Calculated properties

r2SCAN+U predicts that orthorhombic MgNi2O4 (space group Pmmn, orthorhombic) has a plasma frequency of 0.22 eV, a rms Fermi velocity of 1.00 ×10⁵ m/s, a lowest plasma frequency of 0.08 eV, a highest plasma frequency of 0.27 eV and a resistivity times mean free path along best axis of 739 ×10⁻¹⁶ Ω m².
DFT-r2SCAN gives rhombohedral Nb3MnFe8 (space group R3m, rhombohedral) a plasma frequency of 2.80 eV, a rms Fermi velocity of 2.35 ×10⁵ m/s, a resistivity times mean free path of 16.3 ×10⁻¹⁶ Ω m², a lowest plasma frequency of 2.61 eV, a highest plasma frequency of 2.89 eV and a resistivity times mean free path along best axis of 15.0 ×10⁻¹⁶ Ω m².
DFT-r2SCAN predicts that orthorhombic PuPt (space group Cmcm, orthorhombic) has a plasma frequency of 3.42 eV, a rms Fermi velocity of 3.45 ×10⁵ m/s, a resistivity times mean free path of 17.1 ×10⁻¹⁶ Ω m², a lowest plasma frequency of 2.52 eV, a highest plasma frequency of 4.09 eV and a resistivity times mean free path along best axis of 13.4 ×10⁻¹⁶ Ω m².
DFT-r2SCAN gives tetragonal HfCuAg (space group P4/nmm, tetragonal) a plasma frequency of 3.63 eV, a rms Fermi velocity of 5.14 ×10⁵ m/s, a resistivity times mean free path of 19.9 ×10⁻¹⁶ Ω m², a lowest plasma frequency of 2.96 eV, a highest plasma frequency of 3.92 eV and a resistivity times mean free path along best axis of 17.2 ×10⁻¹⁶ Ω m².
r2SCAN+rVV10 gives triclinic BaCa3Pt (space group P-1, triclinic) a plasma frequency of 2.04 eV, a rms Fermi velocity of 3.04 ×10⁵ m/s, a resistivity times mean free path of 38.5 ×10⁻¹⁶ Ω m², a lowest plasma frequency of 1.86 eV, a highest plasma frequency of 2.25 eV and a resistivity times mean free path along best axis of 31.4 ×10⁻¹⁶ Ω m².
DFT-r2SCAN gives Sr4CaNb3O12 (space group Im-3m) a plasma frequency of 2.12 eV, a rms Fermi velocity of 2.88 ×10⁵ m/s and a resistivity times mean free path of 32.7 ×10⁻¹⁶ Ω m².
DFT-r2SCAN gives tetragonal YNiSi3 (space group I4mm, tetragonal) a plasma frequency of 5.09 eV, a rms Fermi velocity of 7.90 ×10⁵ m/s, a resistivity times mean free path of 16.3 ×10⁻¹⁶ Ω m², a lowest plasma frequency of 3.42 eV, a highest plasma frequency of 5.74 eV and a resistivity times mean free path along best axis of 13.5 ×10⁻¹⁶ Ω m².
DFT-r2SCAN gives tetragonal PdIn4Ga (space group I41/amd, tetragonal) a plasma frequency of 6.28 eV, a rms Fermi velocity of 10.4 ×10⁵ m/s, a resistivity times mean free path of 13.5 ×10⁻¹⁶ Ω m², a lowest plasma frequency of 6.16 eV, a highest plasma frequency of 6.34 eV and a resistivity times mean free path along best axis of 13.1 ×10⁻¹⁶ Ω m².
DFT-r2SCAN predicts that tetragonal Pt9Zn2Sb (space group P4/mmm, tetragonal) has a plasma frequency of 3.69 eV, a rms Fermi velocity of 3.72 ×10⁵ m/s, a resistivity times mean free path of 14.4 ×10⁻¹⁶ Ω m², a lowest plasma frequency of 2.70 eV, a highest plasma frequency of 4.10 eV and a resistivity times mean free path along best axis of 11.7 ×10⁻¹⁶ Ω m².
DFT-r2SCAN gives Mg2Ir2Ge (space group P4/mbm) a plasma frequency of 4.59 eV, a rms Fermi velocity of 4.99 ×10⁵ m/s, a resistivity times mean free path of 13.8 ×10⁻¹⁶ Ω m², a lowest plasma frequency of 3.36 eV, a highest plasma frequency of 6.37 eV and a resistivity times mean free path along best axis of 7.65 ×10⁻¹⁶ Ω m².
DFT-r2SCAN gives triclinic Pr8B7Cl7 (space group P-1, triclinic) a plasma frequency of 0.97 eV, a rms Fermi velocity of 1.80 ×10⁵ m/s, a resistivity times mean free path of 103 ×10⁻¹⁶ Ω m², a lowest plasma frequency of 0.44 eV, a highest plasma frequency of 1.30 eV and a resistivity times mean free path along best axis of 62.3 ×10⁻¹⁶ Ω m².
DFT-r2SCAN predicts that Sc2AuAs (space group Cmcm) has a plasma frequency of 3.12 eV, a rms Fermi velocity of 4.50 ×10⁵ m/s, a resistivity times mean free path of 26.1 ×10⁻¹⁶ Ω m², a lowest plasma frequency of 1.19 eV, a highest plasma frequency of 4.02 eV and a resistivity times mean free path along best axis of 15.6 ×10⁻¹⁶ Ω m².